{"formula": "clean (110) surface of molybdenum", "case": "surface Mo atom (bonded to 10 Mo, and to 3 C of the adsorbate; level with the adsorbate-free surface's top heavy atom) beside the adsorbed product of the step aniline → NHPh* + H* (aniline dissociates at a bond to H), 0.89 nm⁻² coverage", "xc": "r2SCAN+rVV10", "remark": "the product may have lower forms", "smallest bond length d(Mo–Mo) [angstrom]": 2.64, "longest Mo–Mo bond length [angstrom]": 3.19, "minimum Mo–C bond distance to the adsorbed species [angstrom]": 2.20, "longest surface–adsorbate Mo–C bond [angstrom]": 2.56}